Simulation summary

crystal & space group & theory & real dielectric function ε$_1$(633 nm) & imaginary dielectric function ε$_2$(633 nm) \\
\hline
TaNbSe$_3$ & P2$_1$/m & r2SCAN & 11 & 8.5 \\